Simulation summary

Q: What does r²SCAN give for interstitial H next to interstitial O in α-Al2O3 in R-3c (charge -1) (remark: such values missed their lab check, which had only other elements)?
A: The ΔE<sub>B</sub>(Al 2p) w.r.t. perfect bulk (initial-state approx., 1 atom, 1.4 Å from defect center) is -0.07 eV, the ΔE<sub>B</sub>(Al 2p) w.r.t. perfect bulk (initial-state approx., 1 atom, 1.7 Å from defect center) is -0.06 eV, the ΔE<sub>B</sub>(Al 2p) w.r.t. perfect bulk (initial-state approx., 1 atom, 2.4 Å from defect center) is -0.25 eV, the ΔE<sub>B</sub>(Al 2p) w.r.t. perfect bulk (initial-state approx., 1 atom, 2.6 Å from defect center) is -0.34 eV, the ΔE<sub>B</sub>(Al 2p) w.r.t. perfect bulk (initial-state approx., 1 atom, 2.9 Å from defect center) is -0.27 eV and the ΔE<sub>B</sub>(Al 2p) w.r.t. perfect bulk (initial-state approx., 1 atom, 3.2 Å from defect center) is -0.26 eV.

Task: estimate the ωB97M-V//ωB97X-D3(BJ) result for gaseous Cu(NH3) (name: amminecopper) (remark: not checked against measurements).
Answer: IP_vert 5.76 eV, adiabatic ionization energy 5.68 eV and EA_v 0.18 eV

Task: estimate the LC-ωPBE-D3(BJ)/SMD//B3LYP-D4 result for the aqueous oxidation of the Si-B bond of SiH2(OH)-BH3⁻ (a cluster model of boron-doped silicon) by HO2⁻ (3 further explicit waters, etchant at 1 mol/L, one-step oxidation) (remark: this method missed its lab check; continuum solvation is poor at so high a charge).
Answer: ΔG<sub>RC</sub> relative to isolated reactants (T = 25 °C) 20.7 kJ mol⁻¹, Gibbs energy of the transition state relative to the separated reactants (Si-O forms, B-O forms, Si-B breaks, O-O breaks and H transfer, 25 °C) 110.7 kJ/mol and ΔG(separated reactants → product complex) at 25 °C -460.3 kJ mol⁻¹

Task: estimate the r2SCAN+rVV10 result for the reaction SiH3CH3(g) → SiH2CH3* + H* (dissociative adsorption) at the two atoms of one dimer (bare Ge and bare Ge) on bare silicon (001) wafer surface, 2×1 reconstructed (2.36 nm² slab cell).
Answer: interatomic distance of the newly created Si-Ge bond in the reaction product 2.38 Å and interatomic distance of the newly created H-Ge bond in the reaction product 1.54 Å

Q: What does HSE give for Hf-doped wurtzite GaN with Hf on 18.8% of cation sites and charge-compensating vacancies on 6.25% of cation sites (single-domain, fully relaxed Ga<sub>36</sub>Hf<sub>9</sub>N<sub>48</sub> supercell, one special quasi-random structure) (remark: not checked against measurements)?
A: The elastic constant C<sub>11</sub> is 286 GPa, the elastic constant C<sub>12</sub> is 125 GPa, the elastic constant C<sub>13</sub> is 105 GPa, the elastic constant C<sub>33</sub> is 220 GPa and the elastic constant C<sub>44</sub> is 78 GPa.

Task: estimate the r²SCAN result for a Ga atom (bonded to 4 O; 3.70 Å from the defect) at an O vacancy (charge 0; the missing O was bonded to 1 In, 1 Ga and 2 Zn; nearest metals Ga at 1.5 Å, Zn at 1.5 Å, Zn at 2.3 Å, In at 2.7 Å and Ga at 3.4 Å) in In-Ga-Zn oxide (amorphous, 1:3:2 metal atomic ratio) (remark: such values missed their lab check; a learned potential made the glass).
Answer: NQCC C_Q for Ga-71 -9.2 MHz and η<sub>Q</sub> 0.88

Q: What does PBE0-D3(BJ)//ωB97X-D3(BJ) give for the gas-phase dissociative electron attachment e⁻ + Hf(CH2SiMe3)Cl3 → HfCl3 + CH2SiMe3⁻ (remark: not checked against measurements)?
A: The thermochemical threshold at 0 K is 2.78 eV.

Q: What does r2SCAN+rVV10 give for the band of the Si-O stretch of OH bonded to Si (mixed with the motion of the slab's own bonds; the higher in wavenumber of 2 such; 3 modes per cell) on amorphous Si<sub>2</sub>N<sub>2</sub>O with surface NH<sub>2</sub> (1.7 nm⁻²), OH (3.4 nm⁻²) and NH (3.4 nm⁻²) (lateral cell size 1.2 nm²) (remark: such values missed their lab check in r2SCAN+rVV10; one small patch, and a learned potential made the glass)?
A: The min. harmonic freq. in the band is 945 1/cm, the maximum harmonic wavenumber among the band's modes is 965 1/cm, the harmonic frequency ω seen with the IR field perpendicular to the surface plane is 946 1/cm and the ω<sub>harm</sub> (E ∥ surface) is 962 1/cm.

Task: estimate the LAK on r2SCAN geometries result for an O atom (bonded to 2 Ga and 1 Zn; 3.22 Å from the defect) at interstitial H (charge +1; as a hydroxyl; nearest metals In at 2.4 Å, Ga at 2.5 Å, Ga at 2.6 Å, Ga at 2.8 Å and Ga at 3.0 Å) in amorphous In-Ga-Zn oxide (In:Ga:Zn = 1:4:1) (remark: such values missed their lab check; a learned potential made the glass).
Answer: ¹⁷O NMR quadrupolar coupling parameter C_Q 4.60 MHz

Task: estimate the PBEsol on r2SCAN geometries result for the γ-line for a rigid shift of 1/6[11-2] on the (111) plane of CdTe (cadmium telluride) in F-43m (glide set, 2% biaxial compressive strain in the slip plane) (remark: not checked against measurements).
Answer: unstable stacking energy, atoms relaxed only perpendicular to the fault plane 576 mJ/m² and γ-surface energy at the full slip vector, atoms relaxed only perpendicular to the slip plane 12.0 mJ/m²

Q: What does rev-vdW-DF2 give for the CH<sub>3</sub>OH adsorbate on ruthenium (0001) with ethylbenzene preadsorbed at an areal density of 1.3 nm⁻² (1.59 nm² cell, PhEt: ethylbenzene) (remark: this method missed its lab check on clean surfaces)?
A: The energy of adsorption (negative = exothermic) is -0.62 eV.

Task: estimate the HSE result for intermetallic La<sub>7</sub>Pd<sub>3</sub> in P6<sub>3</sub>mc (after r2SCAN structural relaxation).
Answer: ρλ along the a axis at constant λ 41.3 ×10⁻¹⁶ Ω m², ρλ along the c axis at constant λ 22.9 ×10⁻¹⁶ Ω m² and ρ<sub>0λ</sub> from the directionally averaged conductivity in the constant-mean-free-path approximation 32.5 ×10⁻¹⁶ Ω m²